Simulation summary

1. tetragonal Al3 Ga3 Nb2 (P-4m2), neutral Ga vacancy defect (site 3 of 3), 32-atom cell: PBEsol calculated energy separation between the highest filled and lowest empty states 0.000 eV
2. KTaO3 (Pm-3m): evGW@r²SCAN calculated widest band gap in the vicinity of the Fermi level 3.212 eV, calculated energy separation between the highest filled and lowest empty states 3.212 eV; vs experimental value: band gap 3.5 eV (n-type)
3. Si3GeSn2 (P3m1), Sb substituting for Sn (site 1 of 4), 1 in 12: HSE06 mean density of states in a window of roughly ±0.4 eV centred on E_F 0.173 states/eV per atom
4. rhombohedral Al3 Nb2 Pt1 (R-3m): AM05 mean density of states in a window of roughly ±0.4 eV centred on E_F 0.525 states/eV per atom
5. orthorhombic C1 Si1 Ti3 (Pnma): PBEsol V/N 13.1 Å³/atom
6. MgVO3 (Cmcm): PBEsol net magnetization 0.20 Bohr magnetons per atom
7. Ba2MgF6 (P-3m1), (10-10) surface, 5.0 Å film: HSE06 surface energy γ 0.65 J m-2
8. monoclinic Ir1 P1 Zr2 (P21/m), (001) slab, 7.1 Å film: LDA (remark: doubtful: it includes the strain energy of another functional's geometry) surface energy γ 2.09 J m-2
9. L12 TiPt3 (Pm-3m), Y-for-Ti substitution, 1 in 8: PBEsol mean density of states in a window of roughly ±0.4 eV centred on E_F 0.534 states/eV per atom
10. triclinic Ba1 Pt1 S6 (P-1): r²SCAN-L calculated bandgap 1.56 eV
11. tetragonal Cu2 Ga2 Hf1 Ni2 Ti1 (P-4m2): mBEEF mean density of states in a window of roughly ±0.4 eV centred on E_F 0.426 states/eV per atom
12. rhombohedral Co1 Cu4 Ni3 (R3m), (11-20) slab, 3.7 Å film: EAM (force field) surface energy γ 1.93 J m-2
13. Hf2TiInC (P2/m), Cd substituting for In, 1 in 6: PBEsol (remark: doubtful: it relaxed to a cell whose proportions differ from the given one's by over 8%) substitution energy E_sub 0.33 eV
14. orthorhombic In1 Ti3 (Pmmn), (001) slab, 10.5 Å film: r²SCAN+rVV10 (remark: doubtful: it includes the strain energy of another functional's geometry) surface energy γ 1.88 J m-2
15. triclinic Cu2 P3 Zr2 (P-1), Sb-for-P substitution (next to 4 Cu and 3 Zr), 1 in 12: HSE06 mean density of states in a window of roughly ±0.4 eV centred on E_F 0.286 states/eV per atom
16. Cu3SbTeSe3 (Cm): PBEsol mean density of states in a window of roughly ±0.4 eV centred on E_F 0.408 states/eV per atom, mixing enthalpy with respect to I-42m Cu3SbSe4 and I-42m Cu3SbTe4 7.616 meV atom⁻¹